| Formula | Symmetry | Theory | Result |
|---|---|---|---|
| KNi4(PO4)3 | Pnnm | r2SCAN+U | electrons per atom (filled shells, O 2p) 5.1; band centre from the valence band top (filled shells, O 2p) -3.63 eV |
| C14H26Cu2N4O10 | P-1 | r2SCAN+rVV10 | electrons per atom (filled shells, C 2p) 2.5; band centre from the valence band top (filled shells, C 2p) -5.87 eV; electrons per atom (filled shells, O 2p) 4.8; band centre from the valence band top (filled shells, O 2p) -4.44 eV |
| HfIrPdZn | I-4m2 | r2SCAN | electrons per atom (filled shells, Hf 5d) 3.1; band centre from the Fermi level (filled shells, Hf 5d) -3.27 eV; electrons per atom (filled shells, Ir 5d) 8.2; band centre from the Fermi level (filled shells, Ir 5d) -2.92 eV; electrons per atom (filled shells, Pd 4d) 9.2; band centre from the Fermi level (filled shells, Pd 4d) -3.94 eV |
| C28H28N2Ni2O14 | P-1 | r2SCAN+rVV10 | electrons per atom (filled shells, N 2p) 3.6; band centre from the valence band top (filled shells, N 2p) -5.08 eV; electrons per atom (filled shells, H 1s) 0.6; band centre from the valence band top (filled shells, H 1s) -6.35 eV; electrons per atom (filled shells, Ni 3d) 8.2; band centre from the valence band top (filled shells, Ni 3d) -1.14 eV |
| PdCu4Ge | C2/m | r2SCAN | electrons per atom (filled shells, Ge 4p) 3.3; band centre from the Fermi level (filled shells, Ge 4p) -4.48 eV |
| NbVGe4 | C2/m | r2SCAN | electrons per atom (filled shells, Nb 4d) 4.5; band centre from the Fermi level (filled shells, Nb 4d) -2.19 eV; electrons per atom (filled shells, V 3d) 4.0; band centre from the Fermi level (filled shells, V 3d) -1.32 eV; electrons per atom (filled shells, Ge 4s) 1.4; band centre from the Fermi level (filled shells, Ge 4s) -8.21 eV |
| Hf2NiPdSn2 | Pm | r2SCAN | electrons per atom (filled shells, Hf 5d) 3.0; band centre from the valence band top (filled shells, Hf 5d) -2.36 eV; electrons per atom (filled shells, Ni 3d) 8.8; band centre from the valence band top (filled shells, Ni 3d) -2.38 eV; electrons per atom (filled shells, Pd 4d) 9.1; band centre from the valence band top (filled shells, Pd 4d) -4.19 eV |
| UNpBr6 | C2/m | r2SCAN+rVV10 | electrons per atom (filled shells, U 6d) 1.7; electrons per atom (filled shells, U 5f) 3.3; band centre from the valence band top (filled shells, U 5f) -0.10 eV; electrons per atom (filled shells, Np 6d) 1.7; electrons per atom (filled shells, Np 5f) 4.2; band centre from the valence band top (filled shells, Np 5f) -1.20 eV |
| Ba2RhO3F | P4/nmm | r2SCAN | electrons per atom (filled shells, F 2p) 5.7; band centre from the valence band top (filled shells, F 2p) -5.93 eV |
| Cu3Sn(PO4)4 | Pm | r2SCAN | electrons per atom (filled shells, Cu 3d) 9.1; band centre from the valence band top (filled shells, Cu 3d) -2.40 eV; electrons per atom (filled shells, Sn 5s) 0.6; band centre from the valence band top (filled shells, Sn 5s) -8.87 eV; electrons per atom (filled shells, Sn 5p) 0.9; band centre from the valence band top (filled shells, Sn 5p) -6.24 eV |
| HfPt9Ga2 | P4/mmm | r2SCAN | electrons per atom (filled shells, Ga 4p) 2.1; band centre from the Fermi level (filled shells, Ga 4p) -4.96 eV |
| Pu2Os3Si | R-3m | r2SCAN | electrons per atom (filled shells, Pu 6d) 2.6; band centre from the Fermi level (filled shells, Pu 6d) -3.22 eV; electrons per atom (filled shells, Pu 5f) 5.2; band centre from the Fermi level (filled shells, Pu 5f) -1.46 eV; electrons per atom (filled shells, Os 5d) 6.9; band centre from the Fermi level (filled shells, Os 5d) -2.85 eV |
| PdPt6Sn | P4/mmm | r2SCAN | electrons per atom (filled shells, Sn 5p) 2.5; band centre from the Fermi level (filled shells, Sn 5p) -5.35 eV |
| Li2GaAlSi2O8·2H2O | P2_1 | r2SCAN | electrons per atom (filled shells, H 1s) 0.4; band centre from the valence band top (filled shells, H 1s) -6.62 eV; electrons per atom (filled shells, Si 3p) 0.9; band centre from the valence band top (filled shells, Si 3p) -3.72 eV; electrons per atom (filled shells, O 2p) 5.1; band centre from the valence band top (filled shells, O 2p) -2.40 eV |
| tetragonal LiMnO2 | I4_1/amd | r2SCAN+U | electrons per atom (filled shells, Mn 3d) 5.0; band centre from the valence band top (filled shells, Mn 3d) -3.68 eV; electrons per atom (filled shells, O 2p) 5.2; band centre from the valence band top (filled shells, O 2p) -3.46 eV |
| CoMn2Te4 | C2/m | r2SCAN | electrons per atom (filled shells, Te 5p) 4.5; band centre from the Fermi level (filled shells, Te 5p) -3.34 eV |
| YTaGa | P4/nmm | r2SCAN | electrons per atom (filled shells, Y 4d) 1.9; band centre from the Fermi level (filled shells, Y 4d) -1.74 eV; electrons per atom (filled shells, Ta 5d) 4.0; band centre from the Fermi level (filled shells, Ta 5d) -1.57 eV; electrons per atom (filled shells, Ga 4s) 1.1; band centre from the Fermi level (filled shells, Ga 4s) -6.45 eV |
| AgCu3In4Te8 | P1 | r2SCAN+rVV10 | electrons per atom (filled shells, In 5p) 1.7; electrons per atom (filled shells, Te 5s) 1.7; band centre from the valence band top (filled shells, Te 5s) -11.61 eV; electrons per atom (filled shells, Te 5p) 4.5; band centre from the valence band top (filled shells, Te 5p) -3.13 eV |
| RbBaMnO4 | Pnma | r2SCAN+U | electrons per atom (filled shells, Rb 4p) 6.0; band centre from the valence band top (filled shells, Rb 4p) -10.00 eV; electrons per atom (filled shells, Ba 5p) 5.9; band centre from the valence band top (filled shells, Ba 5p) -11.38 eV; electrons per atom (filled shells, Mn 3d) 4.8; band centre from the valence band top (filled shells, Mn 3d) -4.37 eV |
| YbSc3(BO3)4 | P-1 | r2SCAN | electrons per atom (filled shells, B 2p) 1.0; band centre from the valence band top (filled shells, B 2p) -4.65 eV; electrons per atom (filled shells, O 2p) 4.9; band centre from the valence band top (filled shells, O 2p) -2.91 eV |
| KV2O4(SeO3) | Pnma | r2SCAN+U | electrons per atom (filled shells, K 3p) 6.0; band centre from the valence band top (filled shells, K 3p) -12.44 eV; electrons per atom (filled shells, V 3d) 3.0; band centre from the valence band top (filled shells, V 3d) -3.97 eV; electrons per atom (filled shells, Se 4p) 2.0; band centre from the valence band top (filled shells, Se 4p) -6.19 eV |
| BaCuSe2 | P4/nmm | r2SCAN+rVV10 | electrons per atom (filled shells, Ba 5p) 6.0; band centre from the Fermi level (filled shells, Ba 5p) -12.66 eV; electrons per atom (filled shells, Cu 3d) 9.6; band centre from the Fermi level (filled shells, Cu 3d) -2.63 eV; electrons per atom (filled shells, Se 4p) 5.1; band centre from the Fermi level (filled shells, Se 4p) -2.46 eV |
| Tl2Mg(SeO3)2 | R-3m | r2SCAN | electrons per atom (filled shells, Tl 6s) 1.8; band centre from the valence band top (filled shells, Tl 6s) -3.41 eV; electrons per atom (filled shells, Tl 6p) 0.7; band centre from the valence band top (filled shells, Tl 6p) -3.51 eV; electrons per atom (filled shells, Se 4p) 2.1; band centre from the valence band top (filled shells, Se 4p) -5.32 eV |
| Sr2MgCl6 | P2_1/c | r2SCAN+rVV10 | electrons per atom (filled shells, Cl 3p) 5.8; band centre from the valence band top (filled shells, Cl 3p) -1.30 eV |